Calculations on BiSe₂ (bismuth selenide) [#12] with r2SCAN+rVV10 yield a total magnetic moment per atom of 0.00 Bohr magnetons per atom.
Calculations on Li3Sb [P63/mmc] with HSE06+D3 yield a total magnetic moment per atom of 0.00 Bohr magnetons per atom.
With r2SCAN+rVV10, we obtain for LiCsBrCl [#63] a total magnetic moment per atom of 0.00 Bohr magnetons per atom.
With r2SCAN+U, we obtain for NaMn₃C₄O₁₂ [#155] (remark: the magnetic order is undecided) a total magnetic moment per atom of 0.70 Bohr magnetons per atom.